{"compound": "Cu2ZnSiTe4", "space_group": "I-4, tetragonal", "method": "HSE06 with spin-orbit coupling", "valley splitting at the valence band maximum (HSE06) [meV]": 0.000, "difference between the minimum direct gap and the fundamental gap (HSE06+SOC) [eV]": 0.20}